First-principles data

Ga₂GeSe (space group I4̄2d)
functional: r²SCAN+rVV10
κL along a at room temperature (BTE, r2SCAN): 10.75 W/m-K
phonon thermal conductivity along b at room temperature from r²SCAN Boltzmann transport calculations: 10.75 W/m-K
phonon thermal conductivity along the c axis at room temperature from r2SCAN Boltzmann transport calculations: 10.23 W/m-K
cutoff MFP giving half of the total lattice thermal conductivity at room temperature by the BTE with the r2SCAN meta-GGA: 92.6 nm
average lattice thermal conductivity κL at room temperature without isotope scattering (Boltzmann transport equation, r2SCAN): 10.86 W/m-K
proportion of heat-carrying phonon scattering due to four-phonon interactions in an r2SCAN BTE calculation at room temperature: 10.7 %

wurtzite BP
functional: DFT-r2SCAN
κL along a at room temperature (BTE, r2SCAN): 427.02 W/m-K
phonon thermal conductivity along b at room temperature from r²SCAN Boltzmann transport calculations: 427.02 W/m-K
phonon thermal conductivity along the c axis at room temperature from r2SCAN Boltzmann transport calculations: 347.39 W/m-K
cutoff MFP giving half of the total lattice thermal conductivity at room temperature by the BTE with the r2SCAN meta-GGA: 625.4 nm
average lattice thermal conductivity κL at room temperature without isotope scattering (Boltzmann transport equation, r2SCAN): 435.01 W/m-K
proportion of heat-carrying phonon scattering due to four-phonon interactions in an r2SCAN BTE calculation at room temperature: 1.9 %
measured: BP (F-43m): thermal conductivity = 490 W/(m K)

Cd₃ZnS₄ (space group P4̄3m)
functional: r²SCAN+rVV10
κL along a at room temperature (BTE, r2SCAN): 9.38 W/m-K
phonon thermal conductivity along b at room temperature from r²SCAN Boltzmann transport calculations: 9.38 W/m-K
phonon thermal conductivity along the c axis at room temperature from r2SCAN Boltzmann transport calculations: 9.38 W/m-K
cutoff MFP giving half of the total lattice thermal conductivity at room temperature by the BTE with the r2SCAN meta-GGA: 110.8 nm
average lattice thermal conductivity κL at room temperature without isotope scattering (Boltzmann transport equation, r2SCAN): 9.81 W/m-K
four-phonon contribution to the total scattering rate of heat-carrying phonons at room temperature (dispersion-corrected r2SCAN): 29.6 %

KYTe₂ (space group R3̄m)
functional: DFT-r2SCAN
κL along a at room temperature (BTE, r2SCAN): 3.82 W/m-K
phonon thermal conductivity along b at room temperature from r²SCAN Boltzmann transport calculations: 3.82 W/m-K
phonon thermal conductivity along the c axis at room temperature from r2SCAN Boltzmann transport calculations: 2.04 W/m-K
cutoff MFP giving half of the total lattice thermal conductivity at room temperature by the BTE with the r2SCAN meta-GGA: 17.7 nm
average lattice thermal conductivity κL at room temperature without isotope scattering (Boltzmann transport equation, r2SCAN): 3.29 W/m-K
proportion of heat-carrying phonon scattering due to four-phonon interactions in an r2SCAN BTE calculation at room temperature: 12.5 %

Hg₂SnSiP₄ (space group I4̄)
functional: DFT-r2SCAN
κL along a at room temperature (BTE, r2SCAN): 2.04 W/m-K
phonon thermal conductivity along b at room temperature from r²SCAN Boltzmann transport calculations: 2.04 W/m-K
phonon thermal conductivity along the c axis at room temperature from r2SCAN Boltzmann transport calculations: 1.73 W/m-K
cutoff MFP giving half of the total lattice thermal conductivity at room temperature by the BTE with the r2SCAN meta-GGA: 83.7 nm
average lattice thermal conductivity κL at room temperature without isotope scattering (Boltzmann transport equation, r2SCAN): 1.96 W/m-K
proportion of heat-carrying phonon scattering due to four-phonon interactions in an r2SCAN BTE calculation at room temperature: 26.8 %

Ba₃(BO₃)P (space group P6₃/mmc)
functional: r²SCAN+rVV10
κL along a at room temperature (BTE, r2SCAN): 2.15 W/m-K
phonon thermal conductivity along b at room temperature from r²SCAN Boltzmann transport calculations: 2.15 W/m-K
phonon thermal conductivity along the c axis at room temperature from r2SCAN Boltzmann transport calculations: 1.71 W/m-K
cutoff MFP giving half of the total lattice thermal conductivity at room temperature by the BTE with the r2SCAN meta-GGA: 30.6 nm
average lattice thermal conductivity κL at room temperature without isotope scattering (Boltzmann transport equation, r2SCAN): 2.06 W/m-K
proportion of heat-carrying phonon scattering due to four-phonon interactions in an r2SCAN BTE calculation at room temperature: 9.4 %

Ca₄OF₆ (space group P4₂/nmc)
functional: DFT-r2SCAN
κL along a at room temperature (BTE, r2SCAN): 5.83 W/m-K
phonon thermal conductivity along b at room temperature from r²SCAN Boltzmann transport calculations: 5.83 W/m-K
phonon thermal conductivity along the c axis at room temperature from r2SCAN Boltzmann transport calculations: 5.69 W/m-K
cutoff MFP giving half of the total lattice thermal conductivity at room temperature by the BTE with the r2SCAN meta-GGA: 19.4 nm
average lattice thermal conductivity κL at room temperature without isotope scattering (Boltzmann transport equation, r2SCAN): 5.82 W/m-K
proportion of heat-carrying phonon scattering due to four-phonon interactions in an r2SCAN BTE calculation at room temperature: 8.8 %

TlBSe₃ (space group Cc)
functional: r²SCAN+rVV10
κL along a at room temperature (BTE, r2SCAN): 0.33 W/m-K
phonon thermal conductivity along b at room temperature from r²SCAN Boltzmann transport calculations: 0.21 W/m-K
phonon thermal conductivity along the c axis at room temperature from r2SCAN Boltzmann transport calculations: 0.67 W/m-K
cutoff MFP giving half of the total lattice thermal conductivity at room temperature by the BTE with the r2SCAN meta-GGA: 2.3 nm
average lattice thermal conductivity κL at room temperature without isotope scattering (Boltzmann transport equation, r2SCAN): 0.40 W/m-K
proportion of heat-carrying phonon scattering due to four-phonon interactions in an r2SCAN BTE calculation at room temperature: 25.9 %

Cd₅SeS₄ (space group R3m)
functional: DFT-r2SCAN
κL along a at room temperature (BTE, r2SCAN): 8.39 W/m-K
phonon thermal conductivity along b at room temperature from r²SCAN Boltzmann transport calculations: 8.39 W/m-K
phonon thermal conductivity along the c axis at room temperature from r2SCAN Boltzmann transport calculations: 7.55 W/m-K
cutoff MFP giving half of the total lattice thermal conductivity at room temperature by the BTE with the r2SCAN meta-GGA: 145.5 nm
average lattice thermal conductivity κL at room temperature without isotope scattering (Boltzmann transport equation, r2SCAN): 8.36 W/m-K
proportion of heat-carrying phonon scattering due to four-phonon interactions in an r2SCAN BTE calculation at room temperature: 33.0 %

Mn₂InCr₃Se₈ (space group R3̄m)
functional: DFT-r2SCAN
remark: without scattering by spins
κL along a at room temperature (BTE, r2SCAN): 6.67 W/m-K
phonon thermal conductivity along b at room temperature from r²SCAN Boltzmann transport calculations: 6.67 W/m-K
phonon thermal conductivity along the c axis at room temperature from r2SCAN Boltzmann transport calculations: 6.64 W/m-K
average lattice thermal conductivity κL at room temperature without isotope scattering (Boltzmann transport equation, r2SCAN): 6.77 W/m-K
highest principal lattice thermal conductivity (LTC) at room temperature from an r2SCAN phonon BTE calculation: 6.67 W/m-K

TbSBr (space group P21/c)
functional: r²SCAN+rVV10
κL along a at room temperature (BTE, r2SCAN): 1.63 W/m-K
phonon thermal conductivity along b at room temperature from r²SCAN Boltzmann transport calculations: 2.73 W/m-K
phonon thermal conductivity along the c axis at room temperature from r2SCAN Boltzmann transport calculations: 2.34 W/m-K
cutoff MFP giving half of the total lattice thermal conductivity at room temperature by the BTE with the r2SCAN meta-GGA: 11.2 nm
average lattice thermal conductivity κL at room temperature without isotope scattering (Boltzmann transport equation, r2SCAN): 2.27 W/m-K
proportion of heat-carrying phonon scattering due to four-phonon interactions in an r2SCAN BTE calculation at room temperature: 7.0 %

Li₃LuP₂ (space group P3̄m1)
functional: DFT-r2SCAN
κL along a at room temperature (BTE, r2SCAN): 4.77 W/m-K
phonon thermal conductivity along b at room temperature from r²SCAN Boltzmann transport calculations: 4.77 W/m-K
phonon thermal conductivity along the c axis at room temperature from r2SCAN Boltzmann transport calculations: 3.48 W/m-K
cutoff MFP giving half of the total lattice thermal conductivity at room temperature by the BTE with the r2SCAN meta-GGA: 42.7 nm
average lattice thermal conductivity κL at room temperature without isotope scattering (Boltzmann transport equation, r2SCAN): 4.40 W/m-K
proportion of heat-carrying phonon scattering due to four-phonon interactions in an r2SCAN BTE calculation at room temperature: 8.4 %